Calculated properties

Task: estimate the PBEsol ΔSCF on r2SCAN+rVV10 geometries result for an N atom (bonded to 2 H and C, and to Si of the surface) of intact adsorbed BuNH2 on a-SiO2 with F coverage of 4.1 nm⁻² (0.69 nm⁻² coverage) (remark: not checked against measurements; one small patch, and a learned potential made the glass; the surface is metastable, as it has a lower form).
Answer: core-level N 1s binding-energy shift (relative to N bonded to 2 H and C in gaseous BuNH2) 2.43 eV

Q: What does r2SCAN ΔSCF on r2SCAN+rVV10 geometries give for an N atom (in C4H11N2Zr; bonded to 2 C and Zr) of the adsorbed product of the step O-Zr(NMe2)3* → O-Zr(NMe2)(NMeCH2)* + HNMe2 (earlier: Zr(NMe2)4 binds at O-H and loses NMe2 as HNMe2) on (-111)-oriented monoclinic ZrO2 after surface hydroxylation (4.5 × 10¹⁴ OH/cm² in bridging sites) (0.75 nm⁻² coverage) (remark: not checked against measurements; the product may have lower forms)?
A: The change in N 1s binding energy from that of N bonded to 2 C and Zr in tetrakis(dimethylamino)zirconium vapour is -0.95 eV, the nitrogen 1s binding-energy shift due to initial-state effects, relative to N bonded to 2 C and Zr in an isolated TDMAZr molecule is 0.13 eV and the final-state contribution to the N 1s core-level shift vs. N bonded to 2 C and Zr in gas-phase Zr(NMe2)4 is -1.08 eV.